Simulation summary

tetragonal Rh2AgCu3 in #123 by AM05 => DOS within ~0.2 eV of EF 1.209 states/eV per atom, degree of spin polarisation around EF -10.51 %, max. atomic spin moment ms 0.256 Bohr magnetons
tetragonal Au2AgCoIn2 in #115 by DFT (LDA) (remark: not the ground state) => DOS within ~0.2 eV of EF 0.854 states/eV per atom, degree of spin polarisation around EF -53.12 %, max. atomic spin moment ms 1.566 Bohr magnetons
orthorhombic Ta3Nb2W in #65 by MS1 => DOS within ~0.2 eV of EF 1.139 states/eV per atom
tetragonal MoCu2 in #139 by hybrid DFT (HSE06) => DOS within ~0.2 eV of EF 0.519 states/eV per atom, mean magnitude of the group velocity on the Fermi surface 6.011 10⁵ m/s, isotropic shear modulus μ (Hill approximation) 64.78 GPa, E_VRH 173.7 GPa, c11 292.9 GPa, c12 127.5 GPa
TiNiCuAl in F-43m, -1% biaxial strain in the (001) plane by vdW-DF-C09 => DOS within ~0.2 eV of EF 0.506 states/eV per atom, mean magnitude of the group velocity on the Fermi surface 3.117 10⁵ m/s, E_strained − E_unstrained 1.268 meV per atom, mean in-plane stress (negative in compression) -1.540 GPa
tetragonal SrCa4Mg in #123 by GAM => DOS within ~0.2 eV of EF 1.119 states/eV per atom
tetragonal CaAgCuSi2 in #119, external pressure of 4.5 GPa by HISS => DOS within ~0.2 eV of EF 0.231 states/eV per atom
Ag2NiSn in P4/mmm by hybrid DFT (HSE06) => DOS within ~0.2 eV of EF 0.310 states/eV per atom, mean magnitude of the group velocity on the Fermi surface 10.29 10⁵ m/s
α-tantalum hemicarbide, +1.6% biaxial strain parallel to (11-20), zero out-of-plane strain by DFT (LDA) => DOS within ~0.2 eV of EF 0.246 states/eV per atom, E_strained − E_unstrained 13.93 meV per atom, mean in-plane stress (negative in compression) 9.994 GPa
orthorhombic Mg3Rh2Ni in #65 by DFT (LDA) => DOS within ~0.2 eV of EF 0.467 states/eV per atom
orthorhombic MoV5 in #65 by hybrid DFT (HSE06) => DOS within ~0.2 eV of EF 0.978 states/eV per atom
Hf4GaSi in I422 by hybrid DFT (HSE06) => DOS within ~0.2 eV of EF 0.438 states/eV per atom
trigonal ordered Si0.5Sn0.5 in #156 by DFT (r2SCAN) => DOS within ~0.2 eV of EF 0.151 states/eV per atom
rhombohedral Y2Al2Se in #166, lattice fixed to that of Y2Ga2Se by TM => DOS within ~0.2 eV of EF 0.311 states/eV per atom
LaPdSi in I41md, +1.5% uniaxial strain along [110] by DFT (PBEsol) => DOS within ~0.2 eV of EF 0.630 states/eV per atom, E_strained − E_unstrained 1.308 meV per atom, uniaxial stress (tension positive) 1.311 GPa
B2 CoGa in Pm-3m, +1% uniaxial strain along [001] by DFT (PBEsol) (remark: doubtful: the average over energy may be far from the value at the Fermi level itself, and can even change the other way) => DOS within ~0.2 eV of EF 0.681 states/eV per atom, mean magnitude of the group velocity on the Fermi surface 2.690 10⁵ m/s
InZn in Fd-3m by TM => DOS within ~0.2 eV of EF 0.358 states/eV per atom
orthorhombic molybdenum monocarbide in #63, lattice fixed to that of MoB by DFT (LDA) => DOS within ~0.2 eV of EF 0.498 states/eV per atom, mean magnitude of the group velocity on the Fermi surface 5.217 10⁵ m/s
orthorhombic Ti4Mo3Ir in #47 by DFT (PBEsol) => DOS within ~0.2 eV of EF 1.102 states/eV per atom, isotropic shear modulus μ (Hill approximation) 53.23 GPa, E_VRH 146.9 GPa, ν (Hill average) 0.380, longitudinal sound speed in the polycrystalline material 5.447 km/s, polycrystalline transverse sound velocity 2.396 km/s
tetragonal WPtAu in #107 by hybrid DFT (HSE06) => DOS within ~0.2 eV of EF 0.412 states/eV per atom, mean magnitude of the group velocity on the Fermi surface 6.665 10⁵ m/s
tetragonal NiCuIn4 in #123 by DFT (PBEsol) => DOS within ~0.2 eV of EF 0.349 states/eV per atom
orthorhombic MgY2Rh2 in #71, external pressure of 1.5 GPa by optB88-vdW => DOS within ~0.2 eV of EF 0.565 states/eV per atom
rhombohedral LaFe2Si in #166 by rVV10 => DOS within ~0.2 eV of EF 0.666 states/eV per atom, mean magnitude of the group velocity on the Fermi surface 3.104 10⁵ m/s, degree of spin polarisation around EF 5.97 %, max. atomic spin moment ms 1.436 Bohr magnetons
rhombohedral BaNiBr6 in #166 by DFT (r2SCAN) => DOS within ~0.2 eV of EF 0.291 states/eV per atom
cubic Ti2NbCu in #225, lattice fixed to that of Ti2NbPd by r2SCAN+SOC => DOS within ~0.2 eV of EF 0.941 states/eV per atom, mean magnitude of the group velocity on the Fermi surface 2.666 10⁵ m/s
orthorhombic AuSi in #62, lattice fixed to that of AuAl by DFT (r2SCAN) => DOS within ~0.2 eV of EF 0.348 states/eV per atom
delta-AuSn, +2.4% biaxial strain parallel to (0001), zero out-of-plane strain by vdW-DF => DOS within ~0.2 eV of EF 0.408 states/eV per atom, mean magnitude of the group velocity on the Fermi surface 10.08 10⁵ m/s, mean in-plane stress (negative in compression) 2.377 GPa
trigonal TaNb3VN5 in #156 by TM => DOS within ~0.2 eV of EF 0.096 states/eV per atom
tetragonal CaPdAl6 in #123, (001) biaxial strain, ε = -1.6% by LAK => DOS within ~0.2 eV of EF 0.266 states/eV per atom
orthorhombic InAg2Sb in #47 by DFT (LDA) (remark: doubtful: it relaxed to a cell whose proportions differ from the given one's by over 8%) => DOS within ~0.2 eV of EF 0.310 states/eV per atom, mean magnitude of the group velocity on the Fermi surface 9.130 10⁵ m/s
tetragonal PtNi2Si2 in #127 by r2SCAN+rVV10 => DOS within ~0.2 eV of EF 0.150 states/eV per atom
Pb2Si in P3m1 by WC => DOS within ~0.2 eV of EF 0.206 states/eV per atom